Simulation summary

According to HSEsol, the point defect Pd_Ir in IrRuY4 (space group C2/c) (substitution level 1/4) has a D(E) averaged from about 0.4 eV below to about 0.4 eV above EF of 0.660 states/eV per atom.
According to BEEF-vdW, AuZn2Zr (space group F-43m) has a D(E) averaged from about 0.4 eV below to about 0.4 eV above EF of 0.357 states/eV per atom.
At the DFT-HSE06 level, In4Y3 (space group R-3) shows a D(E) averaged from about 0.4 eV below to about 0.4 eV above EF of 0.527 states/eV per atom.
According to SG4, Hf4Ir3Mo (space group Fmmm) has a D(E) averaged from about 0.4 eV below to about 0.4 eV above EF of 0.439 states/eV per atom.
At the BEEF-vdW level, I substituting for S (next to 1 Mn and 2 Ti) in TiMnS4 (space group P2/m) (1 in 24) shows a D(E) averaged from about 0.4 eV below to about 0.4 eV above EF of 0.423 states/eV per atom, a spin polarisation near the Fermi level of -17.50 %, a net spin magnetic moment per cell of 17.61 μB and a largest on-site spin moment of 2.913 μB.
According to SCAN+rVV10, the point defect Ta_Ti in In2Rh3Ti (space group P4/mmm) (substitution level 1/4) has a D(E) averaged from about 0.4 eV below to about 0.4 eV above EF of 0.523 states/eV per atom.
At the DFT-r2SCAN level, CaCuY2 (space group P4/mmm) shows a D(E) averaged from about 0.4 eV below to about 0.4 eV above EF of 1.028 states/eV per atom.
At the DFT-r2SCAN level, the point defect Ga_In in InSn (space group P-6m2) (substitution level 1/18) (remark: doubtful) shows a D(E) averaged from about 0.4 eV below to about 0.4 eV above EF of 0.460 states/eV per atom.
According to r²SCAN+SOC, the neutral point defect Va_S (next to 1 Bi and 5 Sr) in BiS4Sr3 (space group I4/mmm) (32-atom supercell) has a D(E) averaged from about 0.4 eV below to about 0.4 eV above EF of 0.216 states/eV per atom.
According to DFT-r2SCAN, Ba3Pd2Pt7 (space group C2/m) has a D(E) averaged from about 0.4 eV below to about 0.4 eV above EF of 0.496 states/eV per atom.
At the DFT-HSE06 level, the point defect Ga_Sb (6-fold site) in kagome potassium vanadium antimonide (substitution level 1/15) shows a D(E) averaged from about 0.4 eV below to about 0.4 eV above EF of 0.408 states/eV per atom.
According to N12, the point defect Hf_Zr in S3Sc2Zr (space group P63/mmc) (substitution level 1/6) has a D(E) averaged from about 0.4 eV below to about 0.4 eV above EF of 0.476 states/eV per atom.
According to r²SCAN+rVV10, the point defect Pt_Ni in FeIrNbNi (space group Pmmm) (substitution level 1/8) has a D(E) averaged from about 0.4 eV below to about 0.4 eV above EF of 0.473 states/eV per atom, a spin polarisation near the Fermi level of -40.89 %, a net spin magnetic moment per cell of 14.79 μB and a largest on-site spin moment of 2.565 μB.
At the DFT (LDA) level, Bi3Ni (space group Pnma) shows a D(E) averaged from about 0.4 eV below to about 0.4 eV above EF of 0.526 states/eV per atom.
According to DFT-HSE06, C6Nb2Ta3Ti (space group P1) has a D(E) averaged from about 0.4 eV below to about 0.4 eV above EF of 0.272 states/eV per atom.
At the DFT-HSE06 level, the neutral point defect Sn_Pd (site 1 of 4) in AuPd9Sn2 (space group P4/mmm) (24-atom supercell) shows a D(E) averaged from about 0.4 eV below to about 0.4 eV above EF of 0.298 states/eV per atom.
According to optB88-vdW, Mg12RhIn3 (space group P4/mmm) has a D(E) averaged from about 0.4 eV below to about 0.4 eV above EF of 0.439 states/eV per atom.
At the DFT-r2SCAN level, Zn substituting for Pd (site 1 of 3) in Sr2Pd4CuGa3 (space group P-4m2) (6.25% Zn) shows a D(E) averaged from about 0.4 eV below to about 0.4 eV above EF of 0.450 states/eV per atom.
According to v2-sregTM, AgAl5Ti (space group Cm) has a D(E) averaged from about 0.4 eV below to about 0.4 eV above EF of 0.473 states/eV per atom.
According to MGGAC, the neutral point defect Bi_Mg (site 3 of 5) in BiInMg14 (space group P4/mmm) (32-atom supercell) has a D(E) averaged from about 0.4 eV below to about 0.4 eV above EF of 0.374 states/eV per atom.
At the DFT-r2SCAN level, the neutral point defect Va_Hf (8-fold site) in Hf3InRh4 (space group R-3m) (32-atom supercell) shows a D(E) averaged from about 0.4 eV below to about 0.4 eV above EF of 0.650 states/eV per atom.
At the rMS-RPBEl level, CaSbSn2 (space group P4/mmm) shows a D(E) averaged from about 0.4 eV below to about 0.4 eV above EF of 0.492 states/eV per atom.
According to SG4, the point defect In_Si in Al4CaIrSi2 (space group P4/mmm) (substitution level 1/8) has a D(E) averaged from about 0.4 eV below to about 0.4 eV above EF of 0.237 states/eV per atom.
At the DFT-r2SCAN level, the point defect Si_Al (next to 2 Al and 6 Cu) in Al3Ca2Cu7 (space group P2/m) (substitution level 1/6) shows a D(E) averaged from about 0.4 eV below to about 0.4 eV above EF of 0.401 states/eV per atom.